First-principles data

HSE run on RhSn2 (Fm-3m) finished: E_f = -0.55 eV/atom
WC run on Ag2CdI4 (silver tetraiodocadmate) (P-42m) finished: mean atomic volume = 36.4 Å^3/atom